First-principles data

## Y2Sc6Sb3As5 (No. 44)
SevenNet-l3i5 (machine-learned potential) results
E_f: -1.2 eV/atom

## arsenopyrite-type FeAsSe
MACE-MPA-0 (machine-learned potential) results
E_f: -0.3 eV/atom

## Ni6SiGe (Fm-3m)
RPA@r2SCAN results
E_f: -0.3 eV/atom

## Ag2PO4 (Fddd)
DFT (PBEsol) results
E_f: -1.2 eV/atom